Within DFT (PBEsol), CaCu$_2$Te$_2$ (#164) is found to have an electron band mass of 0.42 m_0.
Within DFT (r2SCAN), orthorhombic SrSnO$_3$ (#62) (+3.6% shear strain between [001] and [010]) is found to have an electron band mass of 0.36 m_0.
Within DFT (r2SCAN), Sr2LiAuO4 (P4/mmm) is found to have an electron band mass of 1.09 m_0.
coesite (SiO2) (C2/c) (+1% biaxial strain in the (100) plane) was studied in DFT (r2SCAN), where its electron band mass equals 0.48 m_0. In the lab, SiO2 (amorphous) shows an electron mass of 0.5 m_e (film, tunnelling effective mass, thermally grown thin oxide, Fowler-Nordheim tunnelling).
Within DFT (PBEsol), Pb$_5$CdSe$_3$Te$_3$ (#156) (remark: doubtful) is found to have an electron band mass of 0.16 m_0.
rock-salt NaF (Fm-3m) (+1.6% biaxial strain in the (001) plane) was studied in PBEsol+D3(BJ), where its electron band mass equals 0.56 m_0.
Pb$_2$SrCaSe$_4$ (#10) was studied in DFT (r2SCAN), where its electron band mass equals 0.24 m_0.
Within r2SCAN+rVV10, C52H46S4 (P-1) (remark: doubtful) is found to have an electron band mass of 2.34 m_0.